{"formula": "Cs-Pt-Au compound Cs4PtAu3", "sg": "C2/m", "xc": "DFT-PBEsol", "enthalpy of formation [eV/atom]": -0.2}
{"formula": "calcium beryllium arsenide (CaBe2As2)", "sg": "P-3m1", "xc": "DFT-r2SCAN", "enthalpy of formation [eV/atom]": -0.8}
{"formula": "FeTiTe", "sg": "F-43m", "xc": "DFT-r2SCAN", "enthalpy of formation [eV/atom]": -0.4}
{"formula": "Cs-Ag-Cd compound Cs2Ag2Cd", "sg": "Immm", "xc": "DFT-r2SCAN", "enthalpy of formation [eV/atom]": 0.0}
{"formula": "magnesium arsenide (Mg3As2)", "sg": "R-3c", "xc": "DFT-r2SCAN", "enthalpy of formation [eV/atom]": -0.7, "experimental value": "Mg3As2 (phase not stated): formation enthalpy = -440 kJ/mol, or -0.91 eV/atom (298 K, Knudsen effusion mass spectrometry)"}
{"formula": "NaCl-type BiLa", "xc": "DFT-PBEsol", "enthalpy of formation [eV/atom]": -1.1, "experimental value": "formation enthalpy = -53 kcal/mol (NaCl type)"}
{"formula": "lanthanum actinium aluminum oxide (LaAcAl2O6)", "sg": "Pmma", "xc": "DFT-r2SCAN", "enthalpy of formation [eV/atom]": -3.6}
{"formula": "FeSi", "sg": "Pm-3m", "xc": "DFT-r2SCAN", "enthalpy of formation [eV/atom]": -0.3, "experimental value": "FeSi (P213): formation enthalpy = -80.3 kJ/mol (298 K)"}
{"formula": "Li4Pt3Si", "sg": "R32", "xc": "r²SCAN+rVV10", "enthalpy of formation [eV/atom]": -0.7}
{"formula": "TaNb", "sg": "Pm-3m", "xc": "DFT-r2SCAN", "enthalpy of formation [eV/atom]": 0.0}
{"formula": "RuAs", "sg": "Pnma", "xc": "r²SCAN+rVV10", "enthalpy of formation [eV/atom]": -0.3}
{"formula": "cobalt germanide (CoGe)", "sg": "P-62m", "xc": "DFT-PBE", "enthalpy of formation [eV/atom]": -0.2}